r2SCAN on r2SCAN+rVV10 geometries gives a Cl atom (bonded to Si, and to W of the surface; one of 2 alike) of intact adsorbed Si(nPr)Cl3 on pristine W(110) (coverage 0.88 per nm²) (remark: at best metastable, as a reacted form is lower) a net Bader charge of the chlorine atom in the ground state of -0.76 e, a Bader charge on Cl in the core-hole state, including the charge of the hole of -0.16 e and an adsorbate's uptake of Bader electrons in response to core ionisation (overstates the charge transfer) of 0.47.
r2SCAN on r2SCAN+rVV10 geometries gives a Cl atom (in Cl2MoO; bonded to Mo) of reacted MoOCl4 (split into Cl2MoO (on Co and Si), Cl (on Si) and Cl (on Co and Si)) on uncovered (111) face of CoSi2 with a terminal silicon–cobalt–silicon trilayer (coverage 0.91 per nm²) (remark: other products may be lower) a net Bader charge of the chlorine atom in the ground state of -0.50 e, a Bader charge on Cl in the core-hole state, including the charge of the hole of 0.03 e and an adsorbate's uptake of Bader electrons in response to core ionisation (overstates the charge transfer) of 0.79.
r2SCAN on r2SCAN+rVV10 geometries predicts that a Cl atom (bonded to Ga, and to Ti of the surface) of intact adsorbed GaCl3 on clean (100)-oriented TiN surface (coverage 0.86 per nm²) (remark: partly dissociated, with a bond stretched by over 18%; at best metastable, as a reacted form is lower) has a net Bader charge of the chlorine atom in the ground state of -0.66 e, a Bader charge on Cl in the core-hole state, including the charge of the hole of -0.02 e and an adsorbate's uptake of Bader electrons in response to core ionisation (overstates the charge transfer) of 0.47.
r2SCAN meta-GGA predicts that chlorine at the oxygen position paired with zinc at the copper position (ClO–ZnCu) in Cu2O [No. 224] (charge 0, atom: Cl with 5 Cu at 2.18 to 2.71 Å, part of the defect) has a net Bader charge on Cl in the ground state of -0.64 e.
r2SCAN on r2SCAN+rVV10 geometries predicts that a Cl atom (bonded to B, and to Hf of the surface) of intact adsorbed BCl3 on fluorinated (001) surface of monoclinic HfO2 with a bridging F coverage of 7.6 nm⁻² (coverage 0.95 per nm²) (remark: one of several forms of this termination; the surface is metastable, as it has a lower form; partly dissociated, with a bond stretched by over 18%) has a net Bader charge of the chlorine atom in the ground state of -0.61 e, a Bader charge on Cl in the core-hole state, including the charge of the hole of 0.07 e and an adsorbate's uptake of Bader electrons in response to core ionisation (overstates the charge transfer) of 0.20.
r2SCAN meta-GGA predicts that B on Si's site next to Cl on C's site in 4H-SiC [P63mc] (4H polytype, charge +2, on the Si site with 4 C at 1.88 to 1.89 Å and the C site with 4 Si at 1.88 to 1.90 Å, atom: Cl with 3 Si at 2.24 to 2.25 Å and 1 B at 2.37 Å, part of the defect) has a net Bader charge on Cl in the ground state of -0.88 e.
r2SCAN on r2SCAN+rVV10 geometries predicts that a Cl atom (bonded to Hf) of intact adsorbed HfCl4 on hydroxylated anatase TiO2(001), with 4.7 terminal OH per nm² (coverage 0.78 per nm²) (remark: the real surface's full reconstruction is left out) has a net Bader charge of the chlorine atom in the ground state of -0.61 e, a Bader charge on Cl in the core-hole state, including the charge of the hole of 0.10 e and an adsorbate's uptake of Bader electrons in response to core ionisation (overstates the charge transfer) of 0.24.
r2SCAN on r2SCAN+rVV10 geometries gives a Cl atom (in Cl3Si; bonded to Si; Cl-Si 2.11 Å) of the adsorbed product of the step Si2Cl6 → SiCl3* + SiCl3* (SiCl3 = trichlorosilyl) on clean (100)-oriented MgO surface (coverage 0.71 per nm²) (remark: the product may have lower forms) a net Bader charge of the chlorine atom in the ground state of -0.76 e, a Bader charge on Cl in the core-hole state, including the charge of the hole of 0.00 e and an adsorbate's uptake of Bader electrons in response to core ionisation (overstates the charge transfer) of 0.15.
r2SCAN on r2SCAN+rVV10 geometries predicts that a Cl atom (in Cl3Zr; bonded to Zr, and to La of the surface; accepting 2 H bonds from O; one of 2 alike) of the adsorbed product of the step O-H* + ZrCl4 → O-ZrCl3* + HCl on hydroxylated hexagonal La2O3(0001), with 10.0 OH per nm² (coverage 0.83 per nm²) (remark: one of several forms of this termination; the surface is metastable, as it has a lower form; the product may have lower forms) has a net Bader charge of the chlorine atom in the ground state of -0.74 e and a full span of initial-state Cl 2p3/2 XPS shifts within the set of like atoms (highest − lowest) of 0.17 eV.
r2SCAN on r2SCAN+rVV10 geometries predicts that a Cl atom (bonded to Si; one of 2 alike) of intact adsorbed SiCl4 on AlN(10-10) with coadsorbed NH2 and H, one on each first-layer Al and N atom, respectively (coverage 1.08 per nm²) has a net Bader charge of the chlorine atom in the ground state of -0.74 e, a Bader charge on Cl in the core-hole state, including the charge of the hole of 0.02 e and an adsorbate's uptake of Bader electrons in response to core ionisation (overstates the charge transfer) of 0.15.
r2SCAN on r2SCAN+rVV10 geometries gives a Cl atom (in Cl2OW; bonded to W, and to Rh of the surface) of reacted WOCl4 (split into Cl2OW (on Rh) and 2 × Cl (on Rh)) on pristine Rh(111) (coverage 1.01 per nm²) (remark: other products may be lower) a net Bader charge of the chlorine atom in the ground state of -0.47 e, a Bader charge on Cl in the core-hole state, including the charge of the hole of -0.01 e and an adsorbate's uptake of Bader electrons in response to core ionisation (overstates the charge transfer) of 0.74.
r2SCAN on r2SCAN+rVV10 geometries predicts that a Cl atom (bonded to Nb; one of 2 alike) of intact adsorbed NbCl5 on Ru(0001), with a quarter layer of O in hcp hollows (2×2) (coverage 0.99 per nm²) has a net Bader charge of the chlorine atom in the ground state of -0.51 e, a Bader charge on Cl in the core-hole state, including the charge of the hole of 0.02 e, an adsorbate's uptake of Bader electrons in response to core ionisation (overstates the charge transfer) of 0.88 and a full span of initial-state Cl 2p3/2 XPS shifts within the set of like atoms (highest − lowest) of 0.09 eV.